Computed values

ZnNi8Si2 (space group Immm) by r2SCAN => product of resistivity and electron mean free path along the least favourable axis 18.9 ×10⁻¹⁶ Ω m²